First-principles data

Calculations on ZrTaVO₆ [P4₂nm] with r2SCAN+U yield a u_rms,∥c(O, 298 K) of 0.074 Å and an rms displacement of O perpendicular to c at 298 K of 0.080 Å.
Calculations on Fe3(BO3)2 [Pnnm] with r2SCAN+U and HSE06 yield an ion-clamped dielectric constant of 3.50, a lattice contribution to the static dielectric constant of 6.44, a refr. index of 1.87, a birefringence of 0.064, a reflectivity below the band gap of 0.092 and a clamped-ion polarisability of 11.9 Å³ per formula unit.
With r²SCAN, we obtain for HoOF [R-3m] an average self-force constant of Ho of 249 N/m, an average self-force constant of O of 200 N/m and an average self-force constant of F of 105 N/m.
With r2SCAN with spin–orbit coupling, we obtain for cubic SiAs₂ (remark: The undoped crystal's own electrons and holes change the coefficient by 10 μV/K or more up to 10²¹ per cm³ at 300 K, up to 10²¹ at 600 K and up to 10²¹ at 900 K, and the second set's often at heavier doping and lower temperature too. Those values hang on the overlap, and on giving electrons and holes the same relaxation time. r2SCAN can close a real gap. HSE06 gives these bands no gap) an intrinsic thermopower at 300 K with a scattering rate proportional to the density of states of 2 uV/K, an intrinsic thermopower at 600 K with a scattering rate proportional to the density of states of 0 uV/K and an intrinsic thermopower at 900 K with a scattering rate proportional to the density of states of -6 uV/K.
With r²SCAN, we obtain for Na₃WO₄Cl [P4/nmm] (absolute temperature 300 K) a lattice thermal conductivity along the a axis of 1.2 W/mK, a lattice contribution to the b-axis thermal conductivity of 1.2 W/mK and a c-axis lattice thermal conductivity of 0.94 W/mK.
Calculations on Au₂SnS₃ [Cmc2₁] with r2SCAN+rVV10 and r2SCAN yield a dominant Raman mode frequency of 270 cm^-1, an area % of the strongest Raman peak of 39, a Raman efficiency of the strongest peak of 4100 ×10⁻⁹ per cm per sr, a total Raman scattering efficiency S of 11000 ×10⁻⁹ per cm per sr and an average ion-clamped dielectric constant of 6.61.
Calculations on valence-band holes in Tm(HCO₂)₃ [R3m] with HSE yield a thermopower S with 1e+18 carriers/cm³ at 600 K of 832 uV/K, a thermopower S with 1e+19 carriers/cm³ at 600 K of 633 uV/K, a thermopower S with 1e+20 carriers/cm³ at 600 K of 435 uV/K and a thermopower S with 1e+21 carriers/cm³ at 600 K of 235 uV/K.
Calculations on CrPSe₃S [C2/m] with r2SCAN+rVV10 yield a Cr-projected ⟨ω_ph⟩ of 226 cm^-1, a P-projected ⟨ω_ph⟩ of 371 cm^-1, a Se-projected ⟨ω_ph⟩ of 148 cm^-1 and a S-projected ⟨ω_ph⟩ of 253 cm^-1.